HSE06 predicts that BaZn2MgSi2O8 (P-3) has a density of 4.836 g/cm3, a mean distance to the closest neighbouring atom of 1.801 Å, a cell length a of 5.149 Å, a unit cell dimension c of 7.127 Å and an average of the 4 shortest interatomic distances from the Zn site of 1.974 Å.

HSE06 predicts that Sc₂MgO₄ (R3m, #160) has a density of 3.470 g/cm3, a mean distance to the closest neighbouring atom of 2.018 Å, a cell length a of 3.390 Å, a unit cell dimension c of 25.71 Å and an average of the 4 shortest interatomic distances from the Mg site of 2.001 Å.

r2SCAN gives CaZn₃Se₄ (Pm, #6) a density of 4.486 g/cm3, a mean distance to the closest neighbouring atom of 2.486 Å, a cell length a of 6.756 Å, a cell parameter along the b axis of 4.117 Å, a unit cell dimension c of 7.349 Å and an angle β between the conventional lattice vectors a and c of 90.52 deg.

PBEsol predicts that Ca₂Mg₂SiGe (Pmc2₁, #26) has a density of 2.822 g/cm3, a mean distance to the closest neighbouring atom of 2.845 Å, a cell length a of 4.406 Å, a cell parameter along the b axis of 8.274 Å, a unit cell dimension c of 7.407 Å and an average of the 16 shortest interatomic distances from the Ca site of 3.447 Å.